[mBJ] NaLi2YP2 in P-3m1: average electron effective mass = 0.55 m₀
[r²SCAN+D4] Al2B2PAs3 in #8 (remark: doubtful: it includes the strain energy of another functional's geometry): E_form = -0.18 eV atom⁻¹
[rev-vdW-DF2] InGaAl2N4 in #25 (remark: doubtful: it includes the strain energy of another functional's geometry): E_form = -0.91 eV atom⁻¹
[PBEsol] Fr2Ag2TiTe4 in #21: atomic volume = 35.0 Å³/atom